alpha-cristobalite SiO₂ (101) surface carrying 4.9 × 10¹⁴ single silanols/cm², band of the symmetric C-H stretch of CH3 bonded to Si (one mode per cell) at the reacting site after the step O-H* + SiMe2(NMe2)2 → O-SiMe(NMe2)2* + CH4, A_cell = 1.6 nm²
functional: r2SCAN+rVV10
remark: not checked against measurements; the product may have lower forms
surface-normal component of the infrared intensity per cell: 1.2 km/mol

amorphous ternary oxide containing indium and zinc in a mole ratio of 2 to 1, In atom (bonded to 4 O; 3.57 Å from the defect) at an O vacancy holding one H (charge +1; as H on metal; the missing O was bonded to 3 In; nearest metals In at 2.0 Å, In at 2.1 Å, In at 2.8 Å, In at 3.3 Å and In at 3.7 Å)
functional: LAK on r2SCAN geometries
remark: such values missed their lab check, which had only other elements; a learned potential made the glass
¹¹⁵In NMR quadrupolar coupling parameter C_Q: -274 MHz

bond scission of adsorbed CHOH that gives COH* and H* on iridium (211)
functional: harmonic transition-state theory on rev-vdW-DF2
remark: this method missed its lab check on barriers
log10(k_f/s⁻¹) at 200 °C: 9.7
log10(k_f/s⁻¹) at 300 °C: 10.2
log10(k_f/s⁻¹) at 400 °C: 10.6
log10 of the site-normalized backward rate constant in s⁻¹ at unit coverages, 300 °C: 4.4

Pbcn ZrO₂ (011) slab in vacuum (8 cation layers), Miller indices referred to a 5.0 × 5.6 × 5.2 Å cell, clean surface
functional: r2SCAN+rVV10
remark: not checked against measurements
total energy of the corresponding bulk phase relative to the bulk m-phase (P21/c): 142.5 meV per cation